crystal	symmetry	case	method	remark	result	experimental value
monoclinic PtNb2S4Se2	No. 12	two-dimensional crystal, 2 monolayers	SOGGA	-	average DOS within approximately ±0.2 eV of the Fermi level 0.186 states/eV per atom	-
WSTe	-	neutral vacancy on the Te sublattice in a sheet, simulation box of 48 atoms	HSE	doubtful	E_vac − E_VBM 6.12 eV	-
monoclinic Ag8AlGa5	No. 6	-	r²SCAN	-	E_f 0.03 eV atom⁻¹	-
monoclinic Mn2Fe	No. 12	-	SOGGA	-	average DOS within approximately ±0.2 eV of the Fermi level 1.137 states/eV per atom	-
hexagonal cesium magnesium bromide(10-10) surface	No. 194	d_slab = 13.1 Å	MS-PBEl	-	specific surface energy 0.07 J/m2	-
monoclinic Ag7Au2	No. 12	-	r²SCAN	-	mean atomic volume 17.3 Å3/atom	-
hexagonal TiBiSe2	No. 187	-	BEEF-vdW	-	net spin moment 0.20 Bohr magnetons per atom	-
ilmenite-type nickel titanate	-	-	r²SCAN	not the ground state	largest atomic spin magnetic moment 1.656 μ_B	ordered moment 2.25 μB (ilmenite, for Ni)